DFT results

tetragonal Ta₂Ir₅RuGe₄ (I4/mmm) ((001) biaxial strain, ε = +1.6%) was studied in HSE06, where its near-Fermi-level density of states (DOS, window half-width ≈ 0.4 eV) equals 0.333 states/eV per atom and its mean in-plane normal stress in the tension-positive convention equals 7.037 GPa.

Within PBEsol, trigonal Ir₇Ge₂Si₂ (P3m1) (constrained to the Ni₇Ge₂Si₂ lattice) is found to have a near-Fermi-level density of states (DOS, window half-width ≈ 0.4 eV) of 0.410 states/eV per atom.

Within r2SCAN, monoclinic CaPdGa (P2₁/c) ((100) biaxial strain, ε = +2%) is found to have a near-Fermi-level density of states (DOS, window half-width ≈ 0.4 eV) of 0.383 states/eV per atom, a strain energy of 3.828 meV/atom and a mean in-plane normal stress in the tension-positive convention of 1.420 GPa.

Within HSE06, monoclinic Pd₈SbP₂ (C2/m) ((100) biaxial strain, ε = -1.5%) is found to have a near-Fermi-level density of states (DOS, window half-width ≈ 0.4 eV) of 0.275 states/eV per atom.

Within r2SCAN, rhombohedral LaCuSe₃ (R-3c) is found to have a near-Fermi-level density of states (DOS, window half-width ≈ 0.4 eV) of 0.392 states/eV per atom.

monoclinic TaB₂F₈ (C2/m) was studied in LDA, where its near-Fermi-level density of states (DOS, window half-width ≈ 0.4 eV) equals 0.601 states/eV per atom.

triclinic V₉S₈ (P1) was studied in v2-sregTM, where its near-Fermi-level density of states (DOS, window half-width ≈ 0.4 eV) equals 0.603 states/eV per atom.

Within r²SCAN+D3(BJ), monoclinic C₂P₂O₆Te₂ (C2/c) (external pressure of 6 GPa) is found to have a near-Fermi-level density of states (DOS, window half-width ≈ 0.4 eV) of 0.133 states/eV per atom.